Computed values

Calculations on an O atom (bonded to 2 In, 1 Ga and 1 Zn; 2.65 Å from the defect) at interstitial H (charge +1; as a hydroxyl; nearest metals Ga at 2.4 Å, In at 2.6 Å, In at 2.8 Å, Zn at 2.9 Å and Ga at 3.1 Å) in amorphous InGaZnO4 generated with a cooling rate of 270 K/ps with LAK on r2SCAN geometries (remark: such values missed their lab check; a learned potential made the glass) yield a ¹⁷O QCC (C_Q) of 2.72 MHz.